Computed values

| Formula | Symmetry | System | Functional | Remark | Highest stable charge [e] |
|---|---|---|---|---|---|
| β-Ga2O3 | C2/m | C(O)-V(O) | HSE06 | C_O–v_O(+6) may not be converged; the host may rearrange around C_O–v_O(+6); shallow levels aren't counted | 6 |